First-principles data

We ran HSE12s on the Ag(Zn) defect in Pt2ZnGa2 (space group P-3m1, #164) (1 in 6) and found that its density of states within about 0.4 eV of the Fermi energy is 0.277 states/eV per atom.